DFT results

[r2SCAN] Y2Co2Cu in No. 15: principal component of the electric field gradient at the copper site = -4.95 ×10²¹ V/m², EFG asymmetry parameter η at the Cu site = 0.53, absolute value of the nuclear quadrupole coupling constant of copper = 26.3 MHz, highest zero-field quadrupole resonance frequency of the Cu nuclei = 13.8 MHz
[r2SCAN] V12Sn3Sb in No. 47: principal component of the electric field gradient at the antimony site = 1.81 ×10²¹ V/m², EFG asymmetry parameter η at the Sb site = 0.98, absolute value of the nuclear quadrupole coupling constant of antimony = 23.7 MHz, highest zero-field quadrupole resonance frequency of the Sb nuclei = 6.30 MHz